InGa₅P₃Sb₂As [Pm, #6] was studied in MS2 (remark: doubtful: it includes the strain energy of another functional's geometry), where its excess enthalpy over a mechanical mixture of Pm InGa₅P₃As₃ and Pm InGa₅P₃Sb₃ equals 3.102 meV per atom.